| crystal | case | theory | remark | Voronoi spin population of the atom [electrons] |
|---|---|---|---|---|
| c-Si | silicon self-interstitial, charge +1, spin 1/2, about C3v symmetry, nucleus: Si with 6 Si at 2.41 to 2.53 Å, part of the defect and with the most spin | DD-PBE0 on HSE06 geometries | this charge is never the stable one | 0.217 |